ωB97X-D3(BJ) predicts that the activated complex in the gas-phase conversion of HfCl4 and SiF(OH)(OSiH3)2 into Hf(OSiF(OSiH3)2)Cl3 and HCl (singlet path; second reactant: a molecular model of a silanol beside a fluoride; surface modeled: silica) (remark: another of the model's groups binds in the highest saddle, which may lie too low) has a length of the breaking Hf–Cl bond of 2.70 Å, a breaking-bond Hf-Cl MBO of 0.47, a length of the breaking H–O bond of 1.41 Å, a breaking-bond H-O MBO of 0.22, a bond-forming Hf···O distance of 2.14 Å and a BO_Mayer(Hf–O) of the forming bond of 0.62.
r2SCAN predicts that a complex of a substitutional In impurity and a substitutional C impurity in diamond cubic Si (in its lowest form at each charge) has a ΔV_rel (q = -1, EF = EV) of -12.6 Å3, a charge-state -1 relaxation volume, Fermi level pinned to the conduction band edge of -9.8 Å3, a sensitivity of the defect formation energy to biaxial tensile strain in the (001) plane, charge state -1, electron chemical potential at the VBM of 96 meV/%, a lowest slope of formation energy vs. tensile strain among defect orientations, uniaxial stress along [110], charge -1, Fermi level at the valence band maximum of 36 meV/% and a maximum strain derivative of the defect formation energy over orientations, uniaxial tension along [110], charge state -1, Fermi level at the VBM of 54 meV/%.
r2SCAN + T-matrix and Boltzmann transport predicts that a substitutional Hf impurity in Ge-I (neutral, Hf relaxed off the site, like an interstitial beside a vacancy, 1e20 defects/cm³) (remark: this method missed its lab check; rough, as its electronic state depends on the k-points) has a phononic thermal conductivity kph at 200 K of 21.3 W m-1 K-1, a phononic thermal conductivity kph at 400 K of 14.5 W m-1 K-1 and a phononic thermal conductivity kph at 600 K of 11.4 W m-1 K-1.
transition-state theory on HSE06-D3(BJ)//r2SCAN+rVV10 predicts that the reaction N-H* + Ru(tmm)(CO)3 → N-Ru(CO)3(tmm·H)* (Ru(tmm)(CO)3 = tricarbonyl(trimethylenemethane)ruthenium) at a full inhibitor layer of hexafluoroacetylacetone (enol) (bound by Hhfac + NH2* → C5HO2F6* + NH3; 1.7 per nm²) on amorphous Si3N4 with 4.3 NH2 and 4.3 NH per nm² (1.16 nm² cell, gas at 10 Pa) (remark: not checked against measurements; from a constrained structure, not a true saddle; its edge-sharing tetrahedra may be unusually reactive; one patch of a glass that a learned potential made; the product can fall back, so it assumes a further step that takes 1 s; the slab has a lower form; with estimated vibrations) has a log₁₀ of the net reaction rate per surface site (s⁻¹) at 150 °C, side reactions ignored of -31.0, a log₁₀ of the net reaction rate per surface site (s⁻¹) at 250 °C, side reactions ignored of -25.5 and a log₁₀ of the net reaction rate per surface site (s⁻¹) at 350 °C, side reactions ignored of -23.3.
transition-state theory on r2SCAN on r2SCAN+rVV10 geometries predicts that one H2O molecule in amorphous Al2SiO5 (remark: not checked against measurements; a learned potential made the glass; may hold only below about 10^-7 Pa; for the intact gas, which may also react with the glass; uncertain by an order of magnitude or more; a real film may be far more permeable; in some cells a lower path may be missing, or one of the path's saddles is unconfirmed, so the barrier may be too low) has a median log10 gas permeability over 5 cells (mol·m⁻¹·s⁻¹·Pa⁻¹, dilute limit, 25 °C) of -35.3.
PBEsol ΔSCF on r2SCAN+rVV10 geometries predicts that a surface Co atom (bonded to 9 Co, and to C and W of the adsorbate; level with the adsorbate-free surface's top heavy atom; one of 2 alike) beside reacted W(CO)6 (split into C5O5W (on Co) and CO (on Co)) on uncovered (0001) face of cobalt (coverage 1.19 per nm²) (remark: its lab check passed, but had no case like this; other products may be lower; about the mean of a spin-split line) has a ΔEB(Co 2p3/2) relative to the substrate line of 0.01 eV.
HSE06 on r2SCAN+rVV10 geometries gives antipolar orthorhombic (Pbca) ZrO2 with Al on 6.25% of the cation sites and compensating vacancies on 1.56% of the O sites (clamped to the polar phase's (111) plane at -1% biaxial strain, in its own lowest orientation, one quasi-random Zr30Al2O63 cell) (remark: not checked against measurements; the polar phase is strongly distorted) an energy referenced to the polar Pca21 film of 9.5 meV per formula unit.
r2SCAN gives polar orthorhombic (Pca21) HfO2 with Y on 3.12% of the cation sites and Ta on 3.12% of the cation sites (stress-free, one quasi-random Hf30YTaO64 cell, single domain, axis 1 the long one and 3 along the polarization as counted from fluorite) (remark: not checked against measurements) a C44 of 96 GPa, a C55 of 91 GPa and a C66 of 134 GPa.
PBEsol predicts that Li at an interstitial site in BN (F-43m) (in the lowest form on its migration path) (remark: not checked against measurements) has a ΔV_rel (q = +1, EF = EV) of 5.8 Å3 and a charge-state +1 relaxation volume, Fermi level pinned to the conduction band edge of 6.3 Å3.
LAK ΔSCF on r2SCAN geometries predicts that an O atom (neighbours In at 2.00 Å (which has 5 O), In at 2.07 Å (5 O), In at 2.10 Å (6 O)) in amorphous In-Ga oxide (In:Ga = 3:1) (defect-free, quenched sample 2) (remark: not checked against measurements; a learned potential made the glass) has an O 1s chemical shift in binding energy, referenced to the average of all O sites in the defect-free film of -0.19 eV.
harmonic transition-state theory on rev-vdW-DF2 predicts that H loss from cyclo[C(CHCH)CHCHCHCH]* to the surface, giving cyclo[C(CHC)CHCHCHCH]* + H*, on Rh(111) (remark: this method missed its lab check on barriers) has a log10 of the rate constant of the forward reaction in s⁻¹ at 200 °C of 8.5, a log10 of the rate constant of the forward reaction in s⁻¹ at 300 °C of 9.3, a log10 of the rate constant of the forward reaction in s⁻¹ at 400 °C of 9.9 and a log10(k_rev/s⁻¹) at 300 °C, per site at unit coverages of 8.3.
r2SCAN with HSE06 band edges predicts that a Na substitutional on Zn in wurtzite ZnO (P6_3mc) (remark: a further charge may be stable; this method missed its lab check) has an upper limit of the stable charge-state range of 0.00 e and a lowest value of q among the stable charge states of -1 e.
CCSD(T)//ωB97X-D3(BJ) predicts that the dissociative attachment process e + IrOF → O + IrF⁻ in the gas phase (remark: not checked against measurements; some of this molecule's thresholds have a large triples correction) has a thermodynamic threshold energy at 0 K of 4.22 eV.
r2SCAN-D4//ωB97X-D3(BJ) predicts that the gas-phase ion-pair formation e⁻ + SeH(tBu) → SeH⁻ + tBu⁺ + e⁻ (remark: not checked against measurements) has a thermodynamic threshold energy at 0 K of 6.95 eV.
scalar-relativistic MP2 gives an isolated pair of neutral Ba and W atoms (lowest electronic state found, head-on collision, by centre-of-mass energy) (remark: not checked against measurements; lacks spin-orbit coupling, which matters here; less sure, as one determinant describes the pair poorly) a distance of closest approach r0 at E = 1 eV of 2.130 Å and a distance of closest approach r0 at E = 3 eV of 1.949 Å.
r2SCAN+rVV10 predicts that the etch reaction YF3(s) + 3 C2H6(g) → Y(C2H5)3(g) + 3 HF(g) of crystalline YF3 (Pnma) has an overall reaction energy per atom removed of 12.97 eV.
r2SCAN+rVV10 predicts that HfI4 adsorbed on a full inhibitor layer of butanal (bound by butanal → C4H7O* + ½ H2; 3.8 per nm²), less one molecule per cell, on clean (0001) facet of Ru (1.57 nm² cell) has a shortest I–Ru distance between the molecule and the surface (I in the molecule, Ru in the surface) of 2.67 Å, a shortest Hf–O distance between the molecule and an inhibitor (Hf in the molecule, O in the inhibitor) of 1.98 Å, a vertical position of the precursor's Hf atom relative to the topmost non-hydrogen atom of the unperturbed layer, positive above of -0.3 Å and a sum of the Bader net atomic charges over the adsorbed molecule of 0.25 e.
LDA on r2SCAN+rVV10 geometries predicts that substitutional Mg_Hf defect at the (010) 180° domain wall of Pca2_1 Hf0.5Zr0.5O2 (with the tetragonal pattern kept and the polar layers in register, cations ordered in planes that alternate along c, charge -2, defect at (0, 0, 0) of the non-polar parent's cell, one defect per 53 Å² of wall, wall moving with oxygen staying in its cation tetrahedron) (remark: not checked against measurements) has a pristine-wall migration barrier for the same area of wall of 0.080 eV.
DD-PBE0 gives oxygen interstitial (O_i) in a-In-Ga-Zn-O with In:Ga:Zn = 2:1:3 (at a site where it rests at charge 0 as a peroxide ion, with O bonded to Zn at 2.14 Å, In at 2.27 Å, In at 2.34 Å, and O bonded to Zn at 2.06 Å, Zn at 2.07 Å, Ga at 2.23 Å, Fermi level at the conduction band minimum, against ½O2) (remark: a learned potential made the glass; not checked against measurements, and a related check on crystals missed; one site in one model) an E_f (q = 0) of 0.02 eV.
HSE06 + Boltzmann transport with a constant mean free path predicts that CaPdCd (Pnma) (r2SCAN structure, axes b < a < c) (remark: the same calculation in r2SCAN missed its lab check) has a 295 K Hall concentration (unsigned, from the mean Hall coefficient) of 3.82 ×10²² cm⁻³ and a Hall mobility μH at 295 K per nanometer of mean free path of 1.09 cm2/V·s.
LAK on r2SCAN geometries predicts that an H atom (of a hydroxyl; nearest O at 0.967 and 2.21 Å; its O has Zn at 2.12 Å (which has 3 O), In at 2.18 Å (5 O), In at 2.32 Å (5 O)) at interstitial H (charge -1; as a hydroxyl; nearest metals In at 2.5 Å, Zn at 2.6 Å, In at 2.8 Å, Zn at 2.8 Å and Zn at 2.8 Å) in low-density non-crystalline InGaZnO4 (mass density 4.75 g/cm³) (remark: such values missed their lab check, which had only other elements; a learned potential made the glass; metals trap two of the electrons, and in HSE06 such forms are almost never as stable as charge +1; includes a lasting rearrangement of the glass) has an electric quadrupole coupling constant C_Q of the ²H nucleus of 0.300 MHz and an asymmetry parameter η of the electric field gradient tensor of 0.01.
r2SCAN+rVV10//rev-vdW-DF2 predicts that the reaction TiF4* + SiCl3* → TiF3* + SiCl3F* on Si-terminated C49-TiSi2(021) (axes a < c < b) (remark: this method puts whole depositions too far uphill; the surface itself rearranges) has a surface reaction energy ΔE, each adsorbate in its own cell of -0.57 eV.
RPBE on rescaled r2SCAN geometries predicts that a freestanding 3.05-nm-thick (001)-oriented thin film of TiAl (P4/mmm) (indices of the four-atom cell, 15 atomic layers, both faces Al-terminated, 300 K, current along [100]) (remark: not checked against measurements) has a width-normalised ballistic conductance for a chemical potential shift of -0.2 eV of 30.1 G₀/nm, a width-normalised ballistic conductance for a chemical potential shift of -0.1 eV of 30.7 G₀/nm, a width-normalised ballistic conductance for a chemical potential shift of +0.1 eV of 25.3 G₀/nm and a width-normalised ballistic conductance for a chemical potential shift of +0.2 eV of 23.7 G₀/nm.
HSE06 ΔSCF predicts that a Si atom (bonded to 1 O at 1.70 Å and 2 Si at 2.44 to 2.46 Å; 1.3 Å from the defect's centre; 1.7 Å into the Si from the interface) at a Si vacancy (charge 0; 0.6 Å into the Si from the interface) in a stack of Si4O5N2-covered Si(001) (remark: atoms' shifts narrowly missed their lab check; one small model of the interface; atoms move off their sites; the frozen core made Si's shifts 12% too large in test molecules) has a Si 2p core-level shift relative to the same atom in the defect-free structure of 1.79 eV.
ωB97M-V without VV10//ωB97X-D3(BJ) gives gaseous BMe2(OAc) (name: (acetato)dimethylborane) (remark: not checked against measurements) an isotropic static electronic polarizability of 10.4 Å3.
r2SCAN+rVV10 predicts that the ligand transfer F* + TiCl4 → Cl* + TiFCl3, which hands Cl to a top Ga atom (originally bonded to 3 F and 2 O; already with 1 Cl in place of as many F) on F-terminated β-Ga2O3(010) (11.6 F/nm²) (1.37 nm² cell) (remark: the surface is metastable, as it has a lower form) has a Bader charge of the reacting F at the TS of -0.73 e, a Bader charge of the reacting Ti at the TS of 2.21 e and a Bader charge of the reacting Cl at the TS of -0.60 e.
PBEsol gives randomly distributed O interstitials in Ni2Si (Pnma) (3.1 per 100 lattice sites) a typical O–O nearest-neighbor distance of 4.36 Å, a typical nearest-neighbor distance from O to Si of 1.76 Å, a typical nearest-neighbor distance from O to Ni of 2.06 Å, a typical Si–Si nearest-neighbor distance of 3.08 Å, a typical nearest-neighbor distance from Si to Ni of 2.27 Å and a typical Ni–Ni nearest-neighbor distance of 2.52 Å.
ωB97M-V/SMD//B3LYP-D4 predicts that the acid hydrolysis reaction of Si(OH)3-OGa(OH)2(H2O) with H3O⁺ (aqueous Si–O cleavage, Ga silicate cluster model) (3 further explicit waters, etchant at 1 mol/L, associative path) (remark: this method missed its lab check; includes the metal's uptake of water; the metal may hold too few waters; forms with a further bridge, which can be much lower, were left out) has a G_rel of the reactant complex (RC) at 25 °C, with the infinitely separated reactants set to zero of -13.4 kJ mol⁻¹, a G(first intermediate, adduct) − G(separated reactants) at 25 °C of 48.5 kJ mol⁻¹, a Gibbs free energy of the second transition state (H transfer) relative to the separated reactants at 25 °C of 48.6 kJ mol⁻¹, a Gibbs free energy change from the separated reactants to the second intermediate, an adduct, at 25 °C of 36.5 kJ mol⁻¹, a Gibbs free energy of TS3 (Si-O bond cleavage) relative to the separated reactants at 25 °C of 40.2 kJ mol⁻¹ and a ΔG of the product complex vs. separated reactants (25 °C) of 10.7 kJ mol⁻¹.
r2SCAN+rVV10//rev-vdW-DF2 predicts that *W(OH)Cl4 → *WOCl4 + *H on t-WSi2(112) (tetragonal phase, Si-terminated) (remark: the same calculation in rev-vdW-DF2 missed its lab check; the surface itself rearranges; only an estimate, as no saddle converged) has an Ea from the adsorbed reactant of 0.99 eV.
RPBE on rescaled rev-vdW-DF2 geometries gives Nb_Ir in Ir(111) (site depth 4.4 Å) (remark: the same calculation in rev-vdW-DF2 missed its lab check on pure metals) a substitution energy E_sub (Nb on the Ir site, elemental solid reference states) of -2.03 eV.
scalar-relativistic CCSD(T) gives an isolated neutral La–W atom pair (lowest electronic state found, classical scattering by the repulsive part of the potential, by centre-of-mass energy) (remark: not checked against measurements) a σm at 100 eV of 5.55 Å².
ωB97M-V//ωB97X-D3(BJ) gives formation of the GaH⁻ product ion from gas-phase GaH(OH)⁻ by OH loss (remark: not checked against measurements) a reaction energy for dissociation at 0 K of 4.23 eV.